When CuAu-ordered GaP₀.₅As₀.₅ (P-4m2) is calculated with DFT-PBEsol, the mean atomic volume is 21 A^3/atom. When BiCuNiMn₂Sb (P-4m2) (superlattice with 2/2 periodicity) is calculated with DFT-PBEsol, the net magnetic moment μ is 1.4 μB per atom. When Ni₂Pd₂Pt₂CoFe (Pmmm) (superlattice with 2/2 periodicity) is calculated with DFT-PBEsol, the average DOS within approximately ±0.4 eV of the Fermi level is 1.203 states/eV per atom, the DOS spin polarization near E_F is -59.10 % and the largest single-site spin moment (m_max) is 3.175 μ_B. We ran HSE06@PBE on WMoS₂Te₂ (P3m1) (superlattice with 1/1 periodicity) and found that its theoretical bandgap energy is 0.8 eV. We ran HSE06@PBE on a 2D sheet of ordered In₀.₅Ga₀.₅Te (bilayer, one layer rotated by 180°, Te directly above Te) and found that its theoretical direct gap E_g,dir is 1.754 eV. When a 2D sheet of CaCl₂ (bilayer, one layer rotated by 180°, Cl directly above Cl) is calculated with HSE06@PBE, the EA is 1.8 eV. When NiCoSi₂Ge₂ (R-3m) (superlattice with 4/4 periodicity) is calculated with MACE-MPA-0 (machine-learned potential), the enthalpy of formation is -0.3 eV per atom. We ran revTPSS on a 2D sheet of BP (bilayer, 180° twist, B above a hollow site) and found that its VBM depth below vacuum is 4.8 eV.